Calculations on the aqueous cleavage of the Nb-O bond of NbO(OH)2-ONbO(OH)2 (a cluster model of Nb2O5) by H2O2 (keeping its O-O bond) (3 further explicit waters, etchant at 1 mol/L, a path on which the metal first binds the new group) with r²SCAN-D4/SMD//B3LYP-D4 (remark: this method missed its lab check; in ωB97M-V/SMD it lies below a neighboring minimum, so is no barrier from that side; includes the metal's uptake of water; the metal may hold too few waters; forms with a further bridge, which can be much lower, were left out) yield a Gibbs energy of the first transition state relative to the separated reactants (Nb-O forms, 25 °C) of -4.9 kJ/mol and a Gibbs energy of the third transition state relative to the separated reactants (Nb-O forms and H transfer, 25 °C) of -32.3 kJ/mol.
With PBEsol, we obtain for Sc-doped wurtzite AlN with Sc on 41.7% of cation sites ((0001) growth plane, +3% biaxial strain, disorder represented by a single quasi-random Al₂₈Sc₂₀N₄₈ supercell) (remark: the same calculation in r2SCAN+rVV10 missed its lab check; functionals disagree widely) an electromechanical coupling kt² of 79.8 %.
With r²SCAN+rVV10, we obtain for tetragonal (P42/nmc) Hf₀.₅Zr₀.₅O₂ doped with 6.25 at.% Ce (cation basis) (epitaxially strained to the (111) plane of the polar phase at +1% biaxial strain, in its own lowest-energy orientation, single Hf₁₅Zr₁₅Ce₂O₆₄ SQS) (remark: this method missed its lab check; functionals disagree widely) a mean static permittivity (at fixed strain) of 79.7, a static permittivity normal to the film (at fixed strain, with its fourfold axis at about 55° to the film's normal) of 43.8, a lowest principal static permittivity (at fixed strain) of 18.8, a middle principal static permittivity (at fixed strain) of 61.4 and a highest principal static permittivity (at fixed strain) of 158.7.
Calculations on gold at an interstitial site in alpha-quartz SiO₂ (No. 154) (energetically preferred configuration in each charge state) with HSE06 (remark: energies and stresses disagree on it; not checked against measurements) yield a pressure coefficient of the transition level's height above the valence band (+2/+1) of 88 meV/GPa and a pressure coefficient of the transition level's depth below the conduction band (+2/+1) of 17 meV/GPa.
With harmonic transition-state theory on r²SCAN+rVV10//rev-vdW-DF2, we obtain for splitting of CHCC* into co-products CH* and C2* on the (321) face of molybdenum (remark: the same calculation in rev-vdW-DF2 missed its lab check on barriers) a log10 of the forward rate constant in s⁻¹ (200 °C) of 5.0, a log10 of the forward rate constant in s⁻¹ (300 °C) of 6.4, a log10 of the forward rate constant in s⁻¹ (400 °C) of 7.4 and a log10 of the backward rate constant in s⁻¹ (300 °C, per site at unit coverages) of 2.9.
Calculations on the gas-phase dissociative ionization e⁻ + AlH2(nBu) → AlH(nBu) + H⁺ + 2 e⁻ with PBE0-D3(BJ)//ωB97X-D3(BJ) (remark: not checked against measurements) yield a thermochemical threshold energy at 0 K of 17.04 eV.
With PBEsol on r²SCAN geometries, we obtain for an interstitial Ni solute atom in hydrogenated amorphous silicon carbonitride SiCN:H (39% H) (midgap Fermi level) (remark: not checked against measurements; the glass is a bond-switching model) a most stable charge state of 0.00 e.
Calculations on an In vacancy with added H near the interface of amorphous Al2O3 on bixbyite In2O3(001) (3.7 Å into the bixbyite In2O3 from interface 1) with HSE06 (remark: one site in one model; not checked against measurements) yield a binding energy (positive if bound) relative to a free H atom (charge +1 before and after) of 5.40 eV, a binding energy (positive if bound) relative to a free H atom (charge 0 before and after) of 4.45 eV, a binding energy (positive if bound) relative to a free H atom (charge -1 before and after) of 5.40 eV, a binding energy (positive if bound) relative to a free H atom (charge -2 before and after) of 5.66 eV, a binding energy (positive if bound) relative to a free H atom (Fermi level at the VBM of bixbyite In2O3) of 6.02 eV and a binding energy (positive if bound) relative to a free H atom (Fermi level at mid-gap of bixbyite In2O3) of 4.95 eV.
Calculations on the reaction O-H* + (O)2Ti(OiPr)2* → (O)3Ti(OiPr)* + iPrOH (later ligand exchange; following O-H* + Ti(OiPr)4 → O-Ti(OiPr)3* + iPrOH and then O-H* + O-Ti(OiPr)3* → (O)2Ti(OiPr)2* + iPrOH; the grafted Ti is bonded to two O of the surface) on anatase TiO₂(001) surface hydroxylated with 4.7 singly coordinated (terminal) OH per nm² (in-plane supercell area 1.28 nm²) with rev-vdW-DF2//r²SCAN+rVV10 (remark: not checked against measurements; may be largely strain) yield a reaction energy (to the separated products) of 1.05 eV, a reaction energy (to the adsorbed products, before desorption) of 0.33 eV and a desorption energy of the gaseous product of 0.72 eV.
With LAK on r²SCAN geometries, we obtain for an O atom (bonded to 2 In and 1 Ga at 1.84 to 2.14 Å) in melt-quenched amorphous InGaZnO₄ (quench rate 270 K/ps) (quenched structure 5, no defects) (remark: such values missed their lab check; a learned potential made the glass) a quadrupole coupling C_Q of ¹⁷O of 5.66 MHz.
With r²SCAN+rVV10, we obtain for tetragonal (P42/nmc) Hf₀.₂₅Zr₀.₇₅O₂ doped with 6.25 at.% Ce (cation basis) (σ = 0, single SQS configuration, Zr₂₃Hf₇Ce₂O₆₄) a density of 7.134 g/cm³ and an effective polar phonon frequency of 197 cm-1.
Calculations on polar orthorhombic (Pca21) Hf₀.₅Zr₀.₅O₂ with Ge on 6.25% of the cation sites ((111) epitaxial film, biaxial strain of 0%, alloy modelled by one Hf₁₅Zr₁₅Ge₂O₆₄ SQS, spatially uniform switching by oxygen transit through the metal planes, via Pbcm) with r2SCAN (remark: not checked against measurements) yield a switching barrier of 182.9 meV per formula unit, an energy of the reversed state relative to the start, with the dopants left in place of 0.1 meV per formula unit and a spontaneous polarization (half the charge switched along c) of 79.3 μC/cm².
Calculations on a Ga atom (bonded to 5 O at 1.81 to 2.04 Å) in amorphous Ga2O3 (defect-free, quenched sample 2) with HSE06 on r²SCAN geometries (remark: such values missed their lab check; a learned potential made the glass) yield a quadrupole coupling C_Q of ⁷¹Ga of -27.9 MHz.
Calculations on an antimony dopant on a zinc site in wurtzite ZnO (No. 186) with HSE06 (remark: a further charge may be stable) yield a highest stable charge of 3 e and a lowest stable charge of 0.00 e.
With ωB97X-D3(BJ), we obtain for gaseous NHF⁺ (singlet, cation of: fluorohydridonitrogen) (remark: a ground state's spin is unsure) a Hirshfeld charge on the N atom of 0.42 e, a Hirshfeld charge on the H atom of 0.28 e and a Hirshfeld charge on the F atom of 0.30 e.
With r²SCAN+rVV10, we obtain for a free-standing (101)-oriented film of polar orthorhombic HfO₂ (Pmn21, 6 cation layers thick) (indexed with a = 3.4 Å, b = 5.1 Å, c = 3.8 Å, 1 × (adsorbed F⁻ on the P+ face, F_O on the P− face) per 26 Å² cell) (remark: not checked against measurements; it may have no barrier to the lower form; only metastable) a change from the bulk in the spacing between cation layers 1 and 2 (counted from the polarization's positive face) of -5.0 %, a change from the bulk in the spacing between cation layers 2 and 3 (counted from the polarization's positive face) of -0.6 %, a change from the bulk in the spacing between cation layers 3 and 4 (counted from the polarization's positive face) of -0.1 %, a change from the bulk in the spacing between cation layers 4 and 5 (counted from the polarization's positive face) of 0.4 % and a change from the bulk in the spacing between cation layers 5 and 6 (counted from the polarization's positive face) of -1.1 %.